First-principles data

- elementary step CH3CHCHC* + * → CH2CHCHC* + H* on Pt(111): harmonic transition-state theory on optB88-vdW//rev-vdW-DF2 (remark: the same calculation in rev-vdW-DF2 missed its lab check on barriers; the barrier may be too low, as DFT didn't follow the whole path) log10 of the forward rate constant in s⁻¹ (200 °C) 6.6, log10 of the forward rate constant in s⁻¹ (300 °C) 7.8, log10 of the forward rate constant in s⁻¹ (400 °C) 8.7, log10 of the backward rate constant in s⁻¹ (300 °C, per site at unit coverages) 7.6
- carbon (Fd-3m, No. 227), carbon vacancy at the Frank partial dislocation bounding an extrinsic stacking fault, Burgers vector 1/3⟨111⟩, line along ⟨110⟩, fault plane (111), core structure: 5/7 ring, with every atom fourfold, one defect per 10.1 Å of line: HSE06 on r2SCAN geometries (remark: not checked against measurements) most stable charge state (at the core, Fermi level at mid-gap) 0.00 e, most stable charge state (in the bulk, Fermi level at mid-gap) -1 e, transition level above the bulk valence band (0/-1, at the core) 3.62 eV, transition level above the bulk valence band (+2/+1, in the bulk) 0.24 eV, transition level above the bulk valence band (+1/0, in the bulk) 0.75 eV, transition level above the bulk valence band (0/-1, in the bulk) 2.27 eV
- amorphous Ga-Zn oxide (Ga:Zn = 2:1), O atom (bonded to 2 Ga and 1 Zn; 2.74 Å from the defect) at an O vacancy with one H 3.5 Å away (charge -1; as H on metal; the missing O was bonded to 2 Ga and 1 Zn; the metals nearest to the vacant site are Ga at 1.3 Å, Ga at 1.8 Å, Zn at 2.1 Å, Ga at 3.2 Å and Ga at 3.5 Å): LAK on r2SCAN geometries (remark: such values missed their lab check; a learned potential made the glass; metals trap two of the electrons) quadrupole coupling C_Q of ¹⁷O -3.02 MHz
- amorphous Ga-Zn oxide (Ga:Zn = 1:5), Zn atom (with a share of the trapped electrons; neighbours O at 1.92 and 1.95 Å; nearest metal Zn at 2.48 Å; 1.55 Å from the defect) at an O vacancy (charge 0; the missing O was bonded to 4 Zn; nearest metals Zn at 1.5 Å, Zn at 1.5 Å, Zn at 1.9 Å, Zn at 2.4 Å and Zn at 3.4 Å): r2SCAN (remark: a learned potential made the glass) gain of s electrons in the atom's sphere (relative to the same atom without the defect) 0.05
- protolytic elimination of CH4 from SiHCl(CH3)2 + H2 to form SiH2ClCH3 in the gas phase: PW6B95-D3(BJ)//ωB97X-D3(BJ) (remark: the same calculation in ωB97M-V missed its lab check on activation energies) activation enthalpy at 298 K (from separated reactants, singlet path) 273.7 kJ/mol
- zinc-blende GaSb (F-43m), Ga on Sb's site next to interstitial H, charge -1, Cs but nearly C3v symmetry: HSE06 at r2SCAN's lattice bond length H-Ga (the shortest at the defect, 64-site cell, one k-point) 1.624 Å
- dissociation SiH3N(CH3)2* → N(CH3)2* + SiH3* on the Si-terminated RhSi(011) surface (MnP structure, axis setting b < a < c) precovered with 12.6 Si atoms per nm², 1.58 nm² surface supercell: harmonic transition-state theory on RPBE//rev-vdW-DF2 (remark: the surface itself rearranges; the search may have missed a lower arrangement of the layer; DFT didn't follow the whole path) log10 of the backward rate constant in s⁻¹ (300 °C, per site at unit coverages) 2.1, log10 of the reaction probability per collision from the gas (300 °C) -12.7
- amorphous InGaZnO4 with 6.9 OH groups/nm², C atom (in C6H16N2Zr; bonded to 3 H and N; one of 2 alike) of the adsorbed product of the step O-H* + O-Zr(NEtMe)3* → (O)2Zr(NEtMe)2* + HNEtMe (earlier: Zr(NEtMe)4 binds at O-H and loses NEtMe as HNEtMe), surface concentration Γ = 0.86 nm⁻²: r2SCAN+rVV10 (remark: one small patch, and a learned potential made the glass; the surface is metastable, as it has a lower form; the product may have lower forms) shortest bond length C-H 1.10 Å, longest bond length C-H 1.11 Å, bond length C-N 1.45 Å, height above the adsorbate-free surface's top heavy atom 0.2 Å